Simulation summary

Crystal & Symmetry & System & Method & Result \\
\hline
SnZn4S5 & I-4m2 & - & PET-MAD-S 1.6 (machine-learned potential) & atomic volume 21.8 A^3/atom \\
ordered Si$_{0.5}$Ge$_{0.5}$ & R-3m & - & GFN1-xTB (tight binding) & softest optical mode frequency at q = 0 (negative if unstable) 64.64 1/cm \\
RuTiO$_{3}$ & R3c & -1% uniaxial strain parallel to [0001] & MACE-MPA-0 (machine-learned potential) & strain energy E$_{s}$ 0.412 meV atom⁻¹; uniaxial normal stress (compression negative) -1.306 GPa \\
ordered W$_{0.25}$Mo$_{0.75}$S$_{2}$ & Pm & - & PBE+D3(BJ) & ρ$_{calc}$ 5.759 g/cm³; ⟨d$_{NN}$⟩ 2.407 Å; unit cell dimension a 5.686 Å; b lattice parameter 3.181 Å; lattice constant c 11.68 Å; lattice angle β of the conventional cell 96.15 degrees \\
SiO$_{2}$ & I4$_{1}$/amd & - & non-SCC DFTB (tight binding) & total energy with respect to the Pccn structure 299.5 meV atom⁻¹ \\
Pd$_{2}$Pt$_{2}$Fe$_{3}$Mn & Pmmm & - & LAK & electronic density of states near the Fermi level (within about 0.2 eV) 0.640 states/eV per atom; spin polarisation of the electronic states near the Fermi level -52.34 %; maximum local spin moment 3.777 Bohr magnetons \\
La2MoN2O2 & P-6m2 & at 6 GPa & GGA-PBEsol & unit cell dimension a 3.440 Å; lattice constant c 9.772 Å; ρ$_{calc}$ 7.194 g/cm³; ⟨d$_{NN}$⟩ 2.185 Å; min. N–1NN distance 1.986 Å; longest N–neighbour distance in the first coordination sphere 2.837 Å \\
Na2GeO3 & Cmc21 & at 20 GPa & HSE06@PBE & calculated minimum direct band gap 4.762 eV \\